single gas-phase pair of neutral Ti and La atoms, minimum-energy electronic state among those found
functional: scalar-relativistic r²SCAN
HOMO energy at 1.3 Å: -2.95 eV
HOMO energy at 1.4 Å: -2.65 eV
HOMO energy at 1.5 Å: -2.50 eV
HOMO energy at 1.6 Å: -2.77 eV
HOMO energy at 1.8 Å: -2.49 eV
HOMO energy at 2 Å: -2.55 eV

single gas-phase pair of neutral I and Bi atoms, minimum-energy electronic state among those found
functional: scalar-relativistic r²SCAN
HOMO energy at 0.4 Å: -5.23 eV
HOMO energy at 0.45 Å: -5.05 eV
HOMO energy at 0.5 Å: -4.93 eV
HOMO energy at 0.6 Å: -4.92 eV
HOMO energy at 0.7 Å: -2.49 eV
HOMO energy at 0.8 Å: -3.35 eV